When ordered Si0.5Ge0.5 (P-6m2) (+0.8% biaxial strain in the (10-10) plane) is calculated with Tersoff (force field), the volume is 22 Å³/atom.
We ran DFT (PBEsol) on InVO4 (I41/a) and found that its ρ is 5.822 g/cm3, its average nearest-neighbour interatomic distance is 1.816 Å, its unit cell dimension a is 4.905 Å, its c-axis lattice parameter is 10.90 Å and its avg. NN distance at the In site (8 neighbors) is 2.278 Å. As measured, InVO4 (phase not stated) has a density of 4.61 g/cm³ (crystalline phase).
We ran DFT (PBE) on GeSiN2O (P2_1) (-3% biaxial strain in the (100) plane) and found that its unit cell dimension a is 5.466 Å, its cell parameter along the b axis is 4.876 Å, its c-axis lattice parameter is 5.266 Å, its ρ is 3.813 g/cm3, its average nearest-neighbour interatomic distance is 1.699 Å and its min. Si–1NN distance is 1.638 Å.
When ordered PbSe0.8Te0.2 (C2/m) (at 0.5 GPa) is calculated with r2SCAN meta-GGA, the calculated direct band gap is 0.739 eV.
We ran r2SCAN meta-GGA on SrCaSn2O6 (Fm-3m) and found that its calculated direct band gap is 2.372 eV.
We ran DFT-LDA on Sb2Se2Te (R-3m) (on the lattice of Ga2Se2Te) and found that its DOS near EF (about ±0.2 eV) is 0.199 states/eV per atom.
We ran WC on PbCdSe2 (Pmn21) and found that its formation enthalpy is -0.5 eV per atom.
When barium arsenide (BaAs2) (P6/mmm) is calculated with TPSS, the formation enthalpy is -0.8 eV per atom.